Calculated properties

Formula, Symmetry, Case, Theory, Remark, Result
"Mo(2,4-pentanedionate)2 surface species on (321)-oriented molybdenum", -, acac: acetylacetonate, rev-vdW-DF2, -, net QTAIM charge on the adsorbate -2.41 e; adsorption-induced work function change at a coverage of one adsorbate per 1.67 nm² -0.73 eV; ω_max of the adsorbate (harmonic) 3071 1/cm
am-Al₂O₃ with 7.2 F per nm² of surface, -, "reaction Al(TMEDA)* + 3 F* → Al vacancy + AlF3(TMEDA)(g) (TMEDA = tetramethylethylenediamine) at a top Al atom (originally bonded to 2 O and 2 F), 1.11 nm² surface cell", RPBE//r2SCAN+rVV10, "not checked against measurements; one patch of a glass that a learned potential made; the surface is metastable, as it has a lower form", desorption energy of the volatile etch product 0.63 eV
monoclinic HfO₂, P2₁/c, "oxygen-site selenium, O site, CN = 3 (Hf), d_avg = 2.08 Å, M = 0 μB (q = +2), 1 μB (q = +1)", DD-r2SCAN, "it has rearranged away from the named sites; a lower electronic state was found; one charge is never the lowest (negative U); such barriers missed their lab check, and real ones can be far lower", Marcus barrier for electron capture in charge state +2 0.30 eV
"In-Ga-Zn oxide (amorphous, 1:4:1 metal atomic ratio)", -, "O atom (bonded to 3 Ga at 1.85 to 1.89 Å), quenched sample no. 1, free of defects", r2SCAN, such values missed their lab check; a learned potential made the glass, ¹⁷O quadrupolar coupling constant C_Q 4.94 MHz; EFG asymmetry parameter η 0.30
the reaction Ru(acac)* → Ru* + acac* on Al-terminated RuAl(100), -, acac: acetylacetonate, harmonic transition-state theory on optB88-vdW//rev-vdW-DF2, "the same calculation in rev-vdW-DF2 missed its lab check on barriers; no saddle, and the path may rise further", log10 k_fwd (s⁻¹) at 200 °C 9.4; log10 k_fwd (s⁻¹) at 300 °C 10.0; log10 k_fwd (s⁻¹) at 400 °C 10.4
decomposition of adsorbed Ta(NH₂)F to adsorbed Ta(NH)F and adsorbed H on the nitrogen-terminated (101̄1) face of ε-TaN, -, -, harmonic transition-state theory on rev-vdW-DF2, this method missed its lab check on barriers, "log10 k_fwd (s⁻¹) at 200 °C 5.9; log10 k_fwd (s⁻¹) at 300 °C 7.2; log10 k_fwd (s⁻¹) at 400 °C 8.1; log10 of the reverse rate constant in s⁻¹ at 300 °C, per site at unit coverages -1.8"
organosilicate glass (SiCOH) with CH3/Si = 2/3 (Si₂₇C₁₈O₄₅H₅₄ model), -, "one H2 molecule, at rest in the lowest-energy site of one cell, centered 2.75 Å from the nearest atom of the pristine glass, shortest H–H contact 2.59 Å", r2SCAN+rVV10, the glass is a bond-switching model, "highest harmonic frequency from the guest-only partial Hessian 4370 1/cm; ω_harm of the guest (2nd highest mode, fixed host) 220 1/cm; 3rd highest harmonic vibrational wavenumber of the guest in the rigid glass 190 1/cm; 4th highest harmonic frequency from the guest-only partial Hessian 160 1/cm; 5th highest harmonic frequency from the guest-only partial Hessian 140 1/cm"
HF attack on a Ga(OH)₂(H₂O)-PH₂ cluster representing GaP with Ga–P bond rupture in aqueous medium, -, "6 added explicit waters, c(etchant) = 1 mol/L, via initial addition of the new group to the metal", PBE0-D3(BJ)/SMD//B3LYP-D4, "this method missed its lab check; in ωB97M-V/SMD it lies below a neighboring minimum, so is no barrier from that side; includes the metal's uptake of water; the metal may hold too few waters", "ΔG(TS3, Ga–P cleavage) vs. separated reactants at 25 °C -9.8 kJ mol⁻¹"